| Crystal | Symmetry | Functional | Volume per atom [Å3/atom] |
|---|---|---|---|
| TiTa2O7 | Cm | r²SCAN+rVV10 | 13.2 |
| Sc3Ru4Zn5 | P-3m1 | r²SCAN | 15.2 |